Computed values

amorphous phase of In-Ga-Zn-O with 5:1:3 cation stoichiometry, O atom (neighbours Zn at 2.11 Å (which has 4 O), In at 2.12 Å (5 O), Zn at 2.20 Å (5 O), In at 2.32 Å (5 O); 2.54 Å from the defect) at an O vacancy (charge +2; the missing O was bonded to 3 In; nearest metals In at 2.3 Å, In at 2.6 Å, In at 2.6 Å, Zn at 2.9 Å and In at 2.9 Å)
functional: r2SCAN
remark: such values missed their lab check; a learned potential made the glass
quadrupole coupling C_Q of ¹⁷O: -1.75 MHz
field-gradient asymmetry η: 0.15

CH3C(O)CHC(O)CH3(a) + O(a) → CH3C(O)CHC(CH2)O(a) + OH(a) on the Ni(111) slab, acac: acetylacetonate
functional: RPBE//rev-vdW-DF2
remark: not checked against measurements
reaction energy (each species adsorbed separately): 0.23 eV

CH2CH2CH2CHCHCH ring adsorbed on N/Ti-terminated TiN(100)
functional: RPBE//rev-vdW-DF2
remark: the same calculation in rev-vdW-DF2 missed its lab check
formation energy (against CH4(g) and H2(g)): 6.92 eV

gaseous GeCl3(NH2), name: aminotrichlorogermane
functional: r2SCAN-D4//ωB97X-D3(BJ)
remark: not checked against measurements
vertical ionization energy: 10.36 eV
adiabatic ionization energy: 9.69 eV
adiabatic electron affinity: 1.61 eV
anion vertical detachment energy: 3.35 eV

zincblende BP (space group F-43m), Sb_B center, neutral
functional: r2SCAN
remark: rough, as its electronic state depends on the k-points
displacement of Sb from the lattice site: 0.09 Å

HfO2(-111) (monoclinic, clean surface), ordered monolayer of the sulfonic acid C6H6O3S (R-SO3H → RSO3* + H*, R = phenyl, H* on a surface anion)
functional: BEEF-vdW on rev-vdW-DF2 geometries
remark: this kind of calculation missed its lab check
packing density with the lowest energy per molecule (out of 2.29 and 4.58): 2.29 molecules/nm²

reaction Co(acac)3(g) + 9/2 SiH2I2(g) → CoSi2(s) + 5/2 SiI2(g) + 9/2 C2H2(g) + 6 CO(g) + 21/2 H2(g) + 4 I(g), acac: acetylacetonate
functional: rev-vdW-DF2
remark: this method missed its lab check, putting depositions too far uphill
electronic reaction energy: 29.31 eV
reaction free energy with each gas at 1 bar (200 °C): 12.48 eV
reaction free energy with each gas at 1 bar (300 °C): 9.46 eV
reaction free energy with each gas at 1 bar (400 °C): 6.43 eV

Ti2GeC MAX phase, r2SCAN structure
functional: r2SCAN+SOC + Boltzmann transport with a constant mean free path
remark: not checked against measurements
transverse orbital magnetoresistance Δρ/ρ (averaged over three axes, with field times mean free path at 100 T nm): 3.3 %
transverse orbital magnetoresistance Δρ/ρ (averaged over three axes, with field times mean free path at 1000 T nm): 58 %
longitudinal orbital magnetoresistance Δρ/ρ (averaged over three axes, with field times mean free path at 100 T nm): 0.27 %
longitudinal orbital magnetoresistance Δρ/ρ (averaged over three axes, with field times mean free path at 1000 T nm): 4.4 %